DFT results

Formula, Symmetry, Functional, Result
RaHfS3, P63/mmc, r2SCAN, magnetic moment 0.00 μB per atom
strontium zinc arsenide (Sr₂ZnAs₂), Pmmn, r2SCAN, electron effective mass 0.25 electron masses
Sc₃O₃(BO₃), P6₃/m, r2SCAN, theoretical band gap 4.73 eV
potassium zirconium selenide (KZrSe₂), P6₃/mmc, "r2SCAN, from the Fermi surface", mean plasma frequency 3.43 eV